First-principles data

According to DFT (PBE), rhombohedral HgCd₆Te₇ (R3m) has a theoretical energy gap of 0.2 eV.
According to DFT (PBEsol), tetragonal ScGa₂InN₄ (P4̄2m) has a theoretical energy gap of 1.7 eV.
According to RPBE, orthorhombic Zn₃Cd (Pmm2) (+1.6% uniaxial strain along [010]) has a theoretical energy gap of 0.0 eV.
According to r2SCAN+rVV10, monoclinic Mo₂WTaSe₈ (Cm) (+1.5% uniaxial strain along [001]) has a theoretical energy gap of 0.0 eV.
At the DFT (PBEsol) level, orthorhombic SbNbS₄ (Cmmm) shows a theoretical energy gap of 0.0 eV.
At the r2SCAN meta-GGA level, trigonal TiW₃NbN₅ (P3m1) shows a theoretical energy gap of 0.0 eV.
At the r2SCAN+rVV10 level, hexagonal YSeH (P6̄m2) (-2.4% uniaxial strain along [11-20]) shows a theoretical energy gap of 2.2 eV.
At the DFT (PBE) level, monoclinic SnSi₅C₂ (Cm) shows a theoretical energy gap of 0.0 eV.
According to r2SCAN+SOC, tetragonal NbBiLi₂O₆ (P4/m) (at 4 GPa) has a theoretical energy gap of 0.5 eV.
According to HSE06@PBE, Cd4Zn2Se3Te3 (Cm) has a theoretical energy gap of 1.2 eV.
According to DFT (PBEsol), trigonal NbTaN₂ (P3m1) (at 10 GPa) has a theoretical energy gap of 0.0 eV.
According to optB88-vdW, hexagonal ReWS₂Se₂ (P6̄m2) (+1.5% biaxial strain in the (0001) plane) has a theoretical energy gap of 0.0 eV.
According to HSE06@PBE, monoclinic Al₂Ag₂SeS₃ (C2) (+3% biaxial strain in the (001) plane) has a theoretical energy gap of 2.7 eV.
In experiments on unstrained LaLuO3 (perovskite, Pnma), the optical gap is 5.6 eV. According to PBE+D3(BJ), trigonal lanthanum lutetium oxide (P3m1) (-1.6% uniaxial strain along [0001]) has a theoretical energy gap of 4.0 eV.
According to DFT-LDA, a sheet of LaTe2I2 has a theoretical energy gap of 1.1 eV.
According to DFT (PBEsol), TiTaSi2 (P-6m2) (+2.4% uniaxial strain along [001]) has a theoretical energy gap of 0.0 eV.
At the RPBE level, orthorhombic MoW₃C₄ (Amm2) shows a theoretical energy gap of 0.0 eV.
At the HSE06 hybrid DFT level, tetragonal HgMnPb₂O₄ (P4/mmm) (at 7.5 GPa) shows a theoretical energy gap of 0.3 eV.
As measured, C (P63/mmc) has a band gap of 0.0 eV (graphite, 0 K). According to HSE06 hybrid DFT, graphite (carbon) (P6₃/mmc) has a theoretical energy gap of 0.0 eV.
According to PW91, tetragonal Al₂CoMn (P4/mmm) has a theoretical energy gap of 0.0 eV.
According to SCAN, Mo2SSe3 (P-6m2) (-0.5% biaxial strain in the (0001) plane) has a theoretical energy gap of 0.5 eV.
At the DFT (PBEsol) level, ScAlP2 (P3m1) shows a theoretical energy gap of 1.6 eV.
At the HSE06@PBE level, orthorhombic RbKFBr (Pmmm) (at 2 GPa) shows a theoretical energy gap of 6.0 eV.
At the PBEsol+SOC level, a freestanding sheet of ReTiS₂Se₂ shows a theoretical energy gap of 0.0 eV.